Calculated properties

According to RPBE-D3//r2SCAN+rVV10, NEt3 adsorbed on amorphous Si3N4 with 4.3 NH2 and 4.3 NH per nm² (intact molecule, surface coverage 0.86 nm^-2) (remark: not checked against measurements; one small patch, and a learned potential made the glass; the surface is metastable, as it has a lower form) has an adsorption energy (negative if bound) of -0.71 eV.

At the r²SCAN level, a Ga atom (bonded to 5 O; 3.52 Å from the defect) at an O vacancy holding one H (charge -1; as H on metal; the missing O was bonded to 3 Ga; nearest metals Ga at 1.7 Å, Ga at 1.9 Å, Ga at 2.2 Å, Ga at 2.7 Å and Ga at 3.2 Å) in amorphous Ga2O3 (remark: not checked against measurements; a learned potential made the glass; metals trap two of the electrons, and in HSE06 such forms are almost never as stable as charge +1; without the cell's charged background, about 0.2 eV higher per unit of positive charge; with the core hole its sign may differ) shows an initial-state Ga 1s binding-energy shift (relative to its element's mean in the defect-free film) of 0.17 eV and an initial-state Ga 1s binding-energy shift (relative to the same atom without the defect) of 0.03 eV.